DFT results

Fe3Ni4Pt (I4/mmm) by LDA → ΔHf -0.06 eV/atom
Cd3In2O6 (R3m) by MACE-MPA-0 (machine-learned potential) → ΔHf -1.38 eV/atom
Ba3Ti2SnO9 (Cmmm), (001) biaxial strain, ε = -1% by r²SCAN → calculated direct band gap 2.666 eV
SiGe (P-6m2), uniaxial [11-20] strain of +1.6%, laterally clamped by PBE → ΔE vs. the undeformed cell 2.660 meV per atom, stress along the uniaxial loading direction (positive for tension) 2.291 GPa
Ag3BO3 (R32), -2.4% uniaxial strain along [0001] by r²SCAN (remark: doubtful: the average over energy may be far from the value at the Fermi level itself, and can even change the other way) → N(E) within ~0.2 eV of EF 0.195 states/eV per atom
TlAlF4 (I4/mcm), +1.5% biaxial strain in the (110) plane, other dimensions held by PBE → calculated band-gap energy 4.14 eV
GeCr2O4 (Fd-3m) by SevenNet-l3i5 (machine-learned potential) (remark: not the ground state) → incompressibility 200 GPa
Nb8As3P5 (Cm), (001) biaxial strain, ε = +2% by PBEsol → volume 16.5 Å3/atom
SrC2N2Te2 (C2/c) by optB88-vdW (remark: doubtful) → hole effective mass mh* harmonically averaged over directions 1.280 m_e
Sn2Ge5Si (Pm) by PBEsol → volume 25.2 Å3/atom
LaYFe2O6 (P-3m1) by SevenNet-l3i5 (machine-learned potential) (remark: not the ground state) → incompressibility 147 GPa
TaNbCN (Amm2), started as Amm2 by PET-OMAD-S (machine-learned potential) → volume 10.8 Å3/atom
lead scandium tantalate (Pb2ScTaO6) (P4/mmm) by r²SCAN (remark: doubtful) → effective mass of electrons 0.47 m_e
Sn2Si5Ge7 (Imm2), Imm2 configuration, 48% heteroatomic pairs by r²SCAN → energy measured from that of the Imm2 ordering with an unlike-pair fraction of 29% -5.971 meV per atom
BiSb3Te6 (Pm) by PET-OMat-S+D3(BJ) (machine-learned potential) → volume 32.5 Å3/atom
In2GaAlSb4 (Pmm2), (001) biaxial strain, ε = +1% by PBEsol → ΔE vs. the undeformed cell 1.243 meV per atom, mean biaxial stress (tension positive) 0.641 GPa